[DFT-r2SCAN] Mg-Ag compound MgAg4 (C2/m): average volume per atom = 17.5 Å3/atom
[DFT-r2SCAN] Mg-Hf-Ti compound Mg2Hf2Ti (I4/mmm): average volume per atom = 21.2 Å3/atom
[r²SCAN+rVV10] C15H11Cl2NOS (P-1): average volume per atom = 10.7 Å3/atom
[r²SCAN+rVV10] Cs10Po4S (I4/m): average volume per atom = 57.4 Å3/atom
[DFT-r2SCAN] Cu-Zn compound CuZn15 (P-6m2): average volume per atom = 13.8 Å3/atom
[r²SCAN+rVV10] Cs2Ge3Br8 (C2/m): average volume per atom = 36.9 Å3/atom
[DFT-r2SCAN] Co-Ru-Ga compound Co4RuGa5 (P4/mmm): average volume per atom = 12.1 Å3/atom
[DFT-r2SCAN] W-Al compound W5Al (Cmmm): average volume per atom = 15.7 Å3/atom
[DFT-r2SCAN] Sc-Pt-In compound Sc2Pt3In2 (C2/m): average volume per atom = 19.7 Å3/atom
[DFT-r2SCAN] Pd-Cd-Ga compound PdCd2Ga (P6_3/mmc): average volume per atom = 18.5 Å3/atom
[r²SCAN+rVV10] GdInI (P-3m1): average volume per atom = 33.3 Å3/atom
[DFT-r2SCAN] SrCdInGa2 (I-4m2): average volume per atom = 23.8 Å3/atom